[r2SCAN+rVV10] NH₂/NH-terminated a-Si₃N₄ (4.3 NH₂ nm⁻², 4.3 NH nm⁻²), surface Si atom (bonded to 3 N, and to C of the adsorbate; 0.9 Å below the adsorbate-free surface's top heavy atom) beside reacted C2H4 (inserted into a surface Si-N bond), adsorbed at a surface density of 0.86 × 10¹⁴ per cm² (remark: one small patch, and a learned potential made the glass; the surface is metastable, as it has a lower form; other products may be lower): Si-N bond length (min) = 1.75 Å, d_max(Si–N) = 1.77 Å, Si–C(ads) bond length = 1.85 Å